- hexagonal Hf₄ZnC₂Sb (P6̄m2, No. 187): r2SCAN calculated band gap with spin-orbit coupling 0.00 eV
- orthorhombic La₃Ag₃Ga₂ (Cmcm, No. 63): r2SCAN plasma frequency 2.47 eV, rms Fermi velocity 2.38 ×10⁵ m/s, resistivity times mean free path 21.5 ×10⁻¹⁶ Ω m², lowest plasma frequency 2.21 eV, highest plasma frequency 2.89 eV, resistivity times mean free path along best axis 16.5 ×10⁻¹⁶ Ω m²
- monoclinic Li₂MgRuO₄ (P2/m, No. 10): r2SCAN nearest neighbours (Ru–O) 1.96 Å, nearest neighbours (Mg–O) 2.05 Å, nearest neighbours (Li–O) 2.06 Å
- tetragonal Ba₂Pt₃CuGe₄ (P4̄m2, No. 115): r2SCAN formation energy -0.7 eV per atom
- tetragonal Cs₂NpF₈ (I4/mmm, No. 139): r²SCAN+U sizes of spin moments (with spin-orbit coupling, Np) 0.86 μB, net spin moment (with spin-orbit coupling) 0.90 μB per formula unit
- cubic Ga₈As₇P (F4̄3m, No. 216): r²SCAN shifted to the HSE06 gap refractive index at long wavelengths 3.22, electronic permittivity 10.4, refractive index at 589 nm 3.67, onset of direct absorption at 1 per μm 1.54 eV, calculated onset above band gap 0.04 eV, onset of direct absorption at 10 per μm 2.73 eV; vs measured: GaAs0.875P0.125 (alloy): refractive index = 3.22 (polycrystal, at 2070 nm, 87 K, Se- or Te-doped, n~1e18 cm-3); GaP0.125As0.875 (alloy, F-43m): electronic permittivity = 10.46 (single crystal, 300 K, infrared optical measurement)
- monoclinic La₈AuGa₂ (C2/m, No. 12): r2SCAN shear modulus 13.2 GPa, Young's modulus 35.5 GPa, Poisson ratio 0.34, density 6.99 g/cm³, hydrostatic bulk modulus 37.0 GPa, universal anisotropy index 1.6
- triclinic C₈H₁₈O₁₂U (P1̄, No. 2): r²SCAN+rVV10 electrons per atom (filled shells, U 6d) 1.7, band centre from the valence band top (filled shells, U 6d) -3.13 eV, electrons per atom (filled shells, U 5f) 2.6, band centre from the valence band top (filled shells, U 5f) -1.46 eV, electrons per atom (filled shells, H 1s) 0.5, band centre from the valence band top (filled shells, H 1s) -4.37 eV